Computed values

La₄FeCuCo₂Ge₈ (No. 8), -1.5% equibiaxial strain in (001); DFT-r2SCAN; longest La–X distance (X = first-shell neighbor): 3.721 Å; out-of-plane strain normal to (001): 1.183 %
La2Rh2PdSn3 (Amm2), +1% biaxial strain in the (001) plane; DFT-r2SCAN; longest La–X distance (X = first-shell neighbor): 3.595 Å; out-of-plane strain normal to (001): -1.162 %
double perovskite LiLa₂NbO₆, +1.2% equibiaxial strain in (001); DFT-HSE06; longest La–X distance (X = first-shell neighbor): 2.787 Å; out-of-plane strain normal to (001): -1.167 %
La-Zn-Ga compound LaZn₄Ga₂ (No. 65), at 10 GPa; DFT-r2SCAN; longest La–X distance (X = first-shell neighbor): 3.340 Å; change in cell volume: -9.387 %
BaLa2O4 (Cmcm), -0.75% uniaxial strain along [100]; DFT-r2SCAN; longest La–X distance (X = first-shell neighbor): 2.556 Å; ⟨ε⊥⟩: 0.178 %
LaGaAsBi (No. 20), at 2 GPa; DFT-r2SCAN; longest La–X distance (X = first-shell neighbor): 3.469 Å; change in cell volume: -2.896 %
lanthanum copper germanide La₃Cu₂Ge₄ (No. 12), uniaxially strained by +1.2% along [100]; DFT-r2SCAN; longest La–X distance (X = first-shell neighbor): 3.409 Å; ⟨ε⊥⟩: -0.247 %
La-Y-Co-In compound LaY₃Co₂In₂ (No. 8), +1% equibiaxial strain in (001); DFT-r2SCAN; longest La–X distance (X = first-shell neighbor): 2.497 Å; out-of-plane strain normal to (001): -0.616 %